r²SCAN+rVV10 run on amorphous phase of Ga₂O₃, reaction Ga-O + H2 → Ga-H + H-O of one molecule with one Ga-O bond, reaction product at one 1.79 Å bond chosen for a low-energy saddle point, where the attacked Ga had 4 O neighbours and the leaving O had 2 Ga, its other bond lying at 103° to this one (remark: a learned potential made the glass; other bonds change too; reducing the cations instead may be far more favourable) finished: d(Ga–O) between the attacked and leaving atoms = 2.90 Å, separation between the Ga under attack and the incoming molecule's attacking H = 1.55 Å, r(attacking H···transferred H) = 2.85 Å, leaving O–transferred H separation = 0.98 Å